Nb2Fe3Al (P4/mmm, No. 123) was studied in r²SCAN, where its mean density of states in a window of roughly ±0.2 eV centred on E_F equals 1.161 states/eV per atom, its near-E_F spin polarization equals -26.05 % and its max. atomic spin moment m_s equals 2.297 Bohr magnetons.
Within GGA-PBEsol, Mg2RhAl3 (R-3m, No. 166) (at 10 GPa) is found to have a mean density of states in a window of roughly ±0.2 eV centred on E_F of 0.300 states/eV per atom, a polycrystalline shear modulus in the Voigt-Reuss-Hill approximation of 81.75 GPa, a Hill-averaged Young's modulus of 204.8 GPa, an elastic stiffness constant C11 of 233.2 GPa, an elastic stiffness constant C12 of 79.47 GPa and an elastic stiffness constant C13 of 82.58 GPa.
VNb3Mo3Al (R3, No. 146) was studied in DFT-LDA, where its mean density of states in a window of roughly ±0.2 eV centred on E_F equals 0.715 states/eV per atom.
Pd5SnPb (P4/mmm, No. 123) (+0.5% uniaxial strain along [001]) was studied in r²SCAN, where its mean density of states in a window of roughly ±0.2 eV centred on E_F equals 0.251 states/eV per atom, its strain energy equals 0.112 meV atom⁻¹ and its uniaxial stress (+ tensile, − compressive) equals 0.420 GPa.
MgIr2Al2 (Pmmn, No. 59) was studied in MS1, where its mean density of states in a window of roughly ±0.2 eV centred on E_F equals 0.283 states/eV per atom.
Within GGA-PBEsol, W5Al2C3 (R-3m, No. 166) (-4.5% biaxial strain in the (11-20) plane) is found to have a mean density of states in a window of roughly ±0.2 eV centred on E_F of 0.591 states/eV per atom, a strain energy of 70.43 meV atom⁻¹ and an average in-plane normal stress (+ tensile, − compressive) of -18.37 GPa.
Within HSE, Hf3Zr3FeBi2 (P-62m, No. 189) is found to have a mean density of states in a window of roughly ±0.2 eV centred on E_F of 0.482 states/eV per atom.
Within HSE, Zr3Rh2PdAlIn2 (Amm2) (+2% biaxial strain in the (001) plane) is found to have a mean density of states in a window of roughly ±0.2 eV centred on E_F of 0.412 states/eV per atom, a strain energy of 9.012 meV atom⁻¹ and an average in-plane normal stress (+ tensile, − compressive) of 3.856 GPa.
Within vdW-DF3-opt1, CaLa2CoBi (Imma, No. 74) (+1% biaxial strain in the (001) plane) is found to have a mean density of states in a window of roughly ±0.2 eV centred on E_F of 0.730 states/eV per atom.
ZnRhTe (F-43m, No. 216) (+2.4% biaxial strain in the (110) plane) was studied in r²SCAN (remark: doubtful: the differences between the cells may be largely numerical noise or rounding), where its mean density of states in a window of roughly ±0.2 eV centred on E_F equals 0.439 states/eV per atom.
Within r²SCAN, SrAgAl (P-62m, No. 189) is found to have a mean density of states in a window of roughly ±0.2 eV centred on E_F of 0.515 states/eV per atom, a polycrystalline shear modulus in the Voigt-Reuss-Hill approximation of 22.35 GPa, a Hill-averaged Young's modulus of 57.43 GPa, an elastic stiffness constant C11 of 60.88 GPa, an elastic stiffness constant C12 of 30.75 GPa and an elastic stiffness constant C13 of 32.96 GPa.
Within r²SCAN, Cd7Al (Fm-3m, No. 225) (remark: doubtful) is found to have a mean density of states in a window of roughly ±0.2 eV centred on E_F of 0.321 states/eV per atom.
Within OFR2, HfTiSSe3 (Pm, No. 6) (+3% shear strain between [010] and [100]) is found to have a mean density of states in a window of roughly ±0.2 eV centred on E_F of 0.081 states/eV per atom.
Mg4NiSTe4 (I-4, No. 82) was studied in LAK, where its mean density of states in a window of roughly ±0.2 eV centred on E_F equals 0.433 states/eV per atom, its near-E_F spin polarization equals -100 % and its max. atomic spin moment m_s equals 1.267 Bohr magnetons.
Pt3S3TeSe2 (Cm) (+1.6% biaxial strain in the (001) plane, other dimensions held) was studied in GGA-PBEsol, where its mean density of states in a window of roughly ±0.2 eV centred on E_F equals 0.162 states/eV per atom, its strain energy equals 5.065 meV atom⁻¹ and its average in-plane normal stress (+ tensile, − compressive) equals 2.421 GPa.
Within GGA-PBEsol, niobium dioxide (NbO2) (Fm-3m, No. 225) is found to have a mean density of states in a window of roughly ±0.2 eV centred on E_F of 1.163 states/eV per atom, a mean Fermi velocity ⟨v_F⟩ of 1.896 10⁵ m/s, a polycrystalline shear modulus in the Voigt-Reuss-Hill approximation of 65.62 GPa, a Hill-averaged Young's modulus of 182.9 GPa, a total-energy difference E − E_I41/a of 203.3 meV atom⁻¹ and a ν (Hill average) of 0.393. Experiment gives NbO2 (tetragonal, I41/a) a shear modulus of 97.19 GPa (296 K, Hill average from single-crystal constants, ultrasonic pulse) and a Poisson's ratio of 0.319 (296 K, Hill average from single-crystal constants, ultrasonic pulse).